{"formula": "wurtzite gallium mononitride", "sg": "No. 186", "case": "Ge replacing N, charge +1, spin 1, about C3v symmetry, nucleus: Ga with 4 N at 1.92 to 1.96 Å, 4.98 Å from the atom with the most spin, mean of 6 alike", "xc": "PBEsol on HSE06 geometries", "remark": "the isotropic part lacks core polarization", "Fermi contact term for ⁶⁹Ga [MHz]": 12.8, "⁶⁹Ga anisotropic hyperfine parameter b (A∥ = a + 2b) [MHz]": 2.37}
{"formula": "InGaZnO4", "sg": "P2/m", "case": "Li on Zn's site, Ga and Zn ordered in rows, charge 0, spin 1/2, about C1 symmetry, nucleus: Ga with 4 O at 1.84 to 1.87 Å, 2.66 Å from the atom with the most spin", "xc": "HSE06 hybrid DFT", "remark": "the isotropic part lacks core polarization", "Fermi contact term for ⁶⁹Ga [MHz]": -32.0, "⁶⁹Ga anisotropic hyperfine parameter b (A∥ = a + 2b) [MHz]": -0.33}
{"formula": "monoclinic gallia", "case": "Cr replacing Ga, charge +2, spin 1/2, on the Ga site with 4 O at a mean 1.84 Å, about Cs symmetry, nucleus: Ga with 6 O at 1.91 to 2.13 Å, 3.44 Å from the atom with the most spin, mean of 2 alike", "xc": "DD-PBE0 on HSE06 geometries", "remark": "the isotropic part lacks core polarization", "Fermi contact term for ⁶⁹Ga [MHz]": 27.3, "⁶⁹Ga anisotropic hyperfine parameter b (A∥ = a + 2b) [MHz]": 2.00}
{"formula": "zinc-blende gallium monoarsenide", "case": "C at an interstitial site, charge 0, spin 1, about Cs symmetry, nucleus: Ga with 1 C at 1.97 Å and 3 As at 2.43 to 2.54 Å, 1.97 Å from the atom with the most spin, the lower in isotropic coupling's size of 2 such", "xc": "r2SCAN on HSE06 geometries", "remark": "the isotropic part lacks core polarization; in a test radical the isotropic part was over 25% off the all-electron value", "Fermi contact term for ⁶⁹Ga [MHz]": 88.0, "⁶⁹Ga anisotropic hyperfine parameter b (A∥ = a + 2b) [MHz]": 3.62}
{"formula": "3C-gallium monophosphide", "case": "P vacancy defect, charge +2, spin 1/2, about C3v symmetry, nucleus: Ga with 4 P at 2.35 to 2.39 Å, 3.66 Å from the atom with the most spin, mean of 3 alike", "xc": "HSE06 hybrid DFT", "remark": "this charge is never the stable one; the isotropic part lacks core polarization", "Fermi contact term for ⁶⁹Ga [MHz]": 13.9, "⁶⁹Ga anisotropic hyperfine parameter b (A∥ = a + 2b) [MHz]": 1.45}
{"formula": "diamond cubic elemental silicon", "case": "complex formed by a substitutional Zn atom and a substitutional Ga atom, charge 0, spin 1/2, about Cs symmetry, nucleus: Ga with 3 Si at 2.36 to 2.38 Å, part of the defect, 4.12 Å from the atom with the most spin", "xc": "HSE06 hybrid DFT", "remark": "probably depends on the cell's size; the isotropic part lacks core polarization", "Fermi contact term for ⁶⁹Ga [MHz]": -17.1, "⁶⁹Ga anisotropic hyperfine parameter b (A∥ = a + 2b) [MHz]": 6.58}